{"compound": "β-Si3N4", "space_group": "P63/m", "system": "In migration by the interstitial mechanism, path: the lowest for long-range travel along one line, charge +1", "method": "PBEsol", "remark": "not checked against measurements", "diffusion barrier [eV]": 0.05, "activation volume for migration (positive when the barrier increases with pressure) [Å3]": 0.0, "strain derivative of the migration barrier for biaxial strain in the (001) plane (tensile positive) [meV/%]": -5, "dE_m/dε (uniaxial stress ∥ [100], tensile ε > 0) [meV/%]": -1}
{"compound": "an interstitial H2 molecule in amorphous InGaZnO4 of low density (5.24 g/cm³)", "method": "HISS", "remark": "a learned potential made the glass; not checked against measurements", "scatter (one standard deviation) among sites beside voids of the lowest single-step reaction barrier from H2 to one H on a metal atom and an OH group in charge state 0 [eV]": 0.23, "standard deviation of the lowest single-hop H2 migration barrier over void-adjacent sites in charge state 0 [eV]": 0.53}
{"compound": "bond-breaking step MoO2Br2* → MoO2Br* + Br* on bromine-precovered molybdenum (110), 5.3 Br nm⁻²", "system": "surface cell area 1.12 nm²", "method": "r2SCAN+rVV10//rev-vdW-DF2", "remark": "the same calculation in rev-vdW-DF2 missed its lab check on clean surfaces' barriers; the barrier may be too high, as the path starts above the reactants' lowest state; the layer rearranges into a higher form than its reference, and a lower one may exist", "apparent activation energy relative to the gas-phase reactant [eV]": -3.63, "transition-state destabilisation relative to the clean surface, both energies referenced to the gas (positive = less stable) [eV]": 2.12}
{"compound": "HfF4 (100) surface", "system": "reaction HfCl2* + F* + HCl(g) → HfCl3* + HF(g) at a top Hf atom (originally bonded to 6 F), 1.52 nm² surface cell", "method": "HSE06-D3(BJ)//r2SCAN+rVV10", "remark": "not checked against measurements; a state may be metastable", "energy change on ligand uptake [eV]": 0.49}
{"compound": "a free-standing (011) film of 4 cation layers cut from polar orthorhombic (Pca21) HfO2", "system": "polar axis c, with 3 H2O taken up on each face and 1 × (H⁺ taken off on the positive face and H⁺ added on the negative face) per 37 Å² cell", "method": "r2SCAN on r2SCAN+rVV10 geometries", "remark": "not checked against measurements; some molecules are loosely bound and turn easily; sensitive to the arrangement of H", "vacuum-level shift on going from the negatively to the positively polarised face [eV]": -0.14}
{"compound": "the gas-phase dissociative electron attachment e⁻ + EtOH → CH2CH2OH⁻ + H", "system": "parent molecule: ethanol", "method": "CCSD(T)//ωB97X-D3(BJ)", "remark": "not checked against measurements", "thermochemical threshold Eth(0 K) [eV]": 3.67}
{"compound": "(101) face of alpha-cristobalite (SiO2) bearing 4.9 silicon-bonded CH3 groups per square nanometer", "system": "O atom (in O2; bonded to O, and to C of the surface) of reacted O2 (turned into CH3O2 (with CH3 from the slab, on Si)), surface coverage 0.61 nm⁻²", "method": "HSE06 ΔSCF on r2SCAN+rVV10 geometries", "remark": "its lab check passed, but had no case like this; other products may be lower; less sure, as electrons probably drifted into a level that the hole pulls down", "O 1s XPS binding energy referred to the vacuum level of the surface before adsorption and calibrated to a single measured peak [eV]": 538.93, "EB(O 1s) − EB(substrate O 1s) [eV]": 2.19}
{"compound": "product complex of the gas-phase reaction WCl5 + Si(OCH3)(OSiH3)3 → W(OSi(OSiH3)3)Cl4 + CH3Cl", "system": "doublet; second reactant: a molecular model of a methoxy group; surface modeled: silica", "method": "ωB97X-D3(BJ)", "entropy minus the summed entropies of the isolated reactants, all at 1 bar and 298 K [J/(mol K)]": -214.5, "net Hirshfeld charge on the first reactant moiety [e]": 0.06, "net unpaired spin population on the atoms from the first reactant": 1.00}
{"compound": "5-atom manganese cluster on the (0001) surface of ruthenium", "system": "no reaction with the surface", "method": "PBEsol", "remark": "the same calculation in r2SCAN+rVV10 missed its lab check", "energy of the heaped or upright form less the flat-lying form [eV]": 1.43}
{"compound": "bare Si(100), with buckled dimers (p(2×2))", "system": "reaction GeCl4 → GeCl3* + Cl*, 1.18 nm² cell", "method": "optB88-vdW//r2SCAN+rVV10", "remark": "r2SCAN+rVV10 missed its lab check on barriers; a lower path may exist; a lower, reacted state exists", "transition-state energy relative to the adsorbed state [eV]": 0.11}
{"compound": "amorphous In-Ga-Zn-O (In:Ga:Zn = 1:3:6)", "system": "Ga atom (bonded to 4 O; 2.98 Å from the defect) at an O vacancy holding two H (charge +2; as one H on metal and a hydroxyl; the missing O was bonded to 1 Ga and 3 Zn; nearest metals Ga at 1.8 Å, Zn at 2.1 Å, Zn at 2.3 Å, Zn at 2.8 Å and Zn at 3.3 Å)", "method": "HSE06 on r2SCAN geometries", "remark": "such values missed their lab check; a learned potential made the glass; the structure isn't a minimum in HSE06", "⁷¹Ga quadrupolar coupling constant C_Q [MHz]": 11.9}
{"compound": "the reaction Ir(CH2CHCH2)2(CH2CHCH)* → Ir(CH2CHCH2)2* + CH2CHCH* on Ir(111)", "method": "RPBE//rev-vdW-DF2", "activation barrier relative to the adsorbed reactant [eV]": 0.19}